crystal, symmetry, case, method, result
(001) CoGeMg surface, "P4/nmm, tetragonal", sites: 1, "RPA, on RPBE's structures", C adsorption energy (RPA) 2.93 eV; E_ads^RPA(CH3) 0.64 eV; RPA adsorption energy of C relative to that of CH3 2.28 eV
(0001) Co2GaGe2 surface, "P-3m1, trigonal", sites: 1, "RPA, on RPBE's structures", C adsorption energy (RPA) 2.70 eV
(111) Ni7Si surface, "Fm-3m, cubic", sites: 1, "RPA, on RPBE's structures", C adsorption energy (RPA) 2.18 eV
PdAs2, Pa-3, "(100) surface, sites: 1", "RPA, on RPBE's structures", C adsorption energy (RPA) 3.70 eV; E_ads^RPA(CH3) 0.27 eV; RPA adsorption energy of C relative to that of CH3 3.43 eV